[r2SCAN0] tellurium dioxide (TeO₂) [No. 46]: calculated electronic band gap = 4.9 eV; vs lab value: TeO2 (amorphous): optical gap = 3.79 eV (UV optical absorption)
[mBJ] ordered In₀.₄Sc₀.₆N [No. 160], with the lattice vectors of In₂Ga₃N₅: calculated electronic band gap = 2.3 eV